Simulation summary

| crystal | symmetry | system | functional | remark | harmonic mean of the directional hole effective masses [m₀] |
|---|---|---|---|---|---|
| As2Se3 | C2/m | at 3 GPa | MS-B86bl | - | 0.261 |
| C10H24P2O4 | C2/m | - | r²SCAN+D3(BJ) | doubtful | 2.607 |